DFT results

- monoclinic Bi$_8$Co$_7$Zr$_8$ [#6]: r2SCAN shear modulus 63 GPa, Young's modulus E 161 GPa
- Mg2Nb2O7 [C2/m]: r2SCAN, harmonic lowest Γ-point optical phonon frequency (r2SCAN, negative if imaginary) -6 1/cm, highest optical phonon frequency at the Gamma point calculated with r2SCAN without LO/TO splitting 923 1/cm, lowest wavenumber of the cell-doubling phonons calculated with r2SCAN (negative if imaginary) -49 1/cm, frequency of the leading phonon instability in r²SCAN (negative, 0 if no mode is unstable) -49 1/cm, r²SCAN maximum phonon frequency ω$_{max}$ 1010 1/cm